Simulation summary

wurtzite AlN [#186], Be–Hf complex (Be_Al–Hf_Al), charge -1, spin 1/2, about C1 symmetry, nucleus: Al with 4 N at 1.87 to 1.90 Å, 3.35 Å from the atom with the most spin by DD-PBE0 on HSE06 geometries (remark: the isotropic part lacks core polarization) => a_iso(²⁷Al) 41.5 MHz, b(²⁷Al) = (A∥ − A_iso)/2 2.10 MHz
sapphire (Al2O3), interstitial Ir atom (Ir_i), charge -2, spin 1/2, about C1 symmetry, nucleus: Al with 4 O at 1.78 to 1.92 Å and 1 Ir at 2.21 Å, 2.21 Å from the atom with the most spin by PBEsol on HSE06 geometries (remark: a lower, rearranged state exists; the isotropic part lacks core polarization) => a_iso(²⁷Al) -7.63 MHz, b(²⁷Al) = (A∥ − A_iso)/2 0.78 MHz